formula	symmetry	case	functional	result
hexagonal Hf4ZnInC2	P-6m2, #187	germanium incorporated on the indium sublattice, 1 in 4	SCAN+rVV10	electronic density of states near the Fermi level (within about 0.4 eV) 0.437 states/eV per atom
TaPd2	Immm	Cu substituting for Pd, 1 in 18	DFT-PBEsol	electronic density of states near the Fermi level (within about 0.4 eV) 0.567 states/eV per atom
cubic Ni (nickel)	Fm-3m, #225	tungsten at a substitutional site, 12.5% W	rMS-RPBEl	electronic density of states near the Fermi level (within about 0.4 eV) 1.056 states/eV per atom; spin polarization near EF -28.02 %; cell spin magnetic moment 1.657 μ_B; largest atomic spin magnetic moment 0.879 μ_B
orthorhombic Ti3Pt2PdZnIn2	Amm2, #38	-	MS1	electronic density of states near the Fermi level (within about 0.4 eV) 0.635 states/eV per atom
hexagonal Sc4GaC2Bi	P-6m2, #187	neutral vacant scandium site (site 1 of 2), 32-atom cell	DFT (r2SCAN)	electronic density of states near the Fermi level (within about 0.4 eV) 0.435 states/eV per atom
tetragonal Ir2CoAl3	P4/mmm, #123	neutral cobalt-on-iridium antisite defect, 24-atom cell	DFT (r2SCAN)	electronic density of states near the Fermi level (within about 0.4 eV) 0.223 states/eV per atom; spin polarization near EF 36.04 %; cell spin magnetic moment 1.961 μ_B; largest atomic spin magnetic moment 0.750 μ_B
monoclinic Y4CoPd	C2/c, #15	-	mBEEF	electronic density of states near the Fermi level (within about 0.4 eV) 1.072 states/eV per atom
tetragonal Ag8PdZnAl2	I4mm, #107	far pair	SCAN+rVV10	electronic density of states near the Fermi level (within about 0.4 eV) 0.297 states/eV per atom